compound, symmetry, functional, E(VB) − E(VB−1) [eV]
C₇H₈N₄, #18, r2SCAN+rVV10, 0.00
C2H9N9O, P-1, r2SCAN+rVV10, 0.07
KGaAsH, #156, r²SCAN, 0.00
CsRbPbCl4, I4mm, r2SCAN+rVV10, 1.56
potassium formate, #63, r²SCAN, 0.00
Li2Ca5F12, C2/m, r²SCAN, 0.01
RbBeInBr4, P21/m, r2SCAN+rVV10, 0.00
LiBC₄O₈, #62, r²SCAN, 0.00